Computed values

| compound | symmetry | functional | result |
|---|---|---|---|
| Ru2 Si1 | Pnma | r²SCAN | Vzz(Si) 2.77 ×10²¹ V/m²; EFG asymmetry (Si) 0.17 |
| ordered Hf0.5Zr0.5Cu | P4/mmm | r²SCAN | real dielectric function ε1(633 nm) -2.1; imaginary part of the dielectric constant at a wavelength of 633 nm 15 |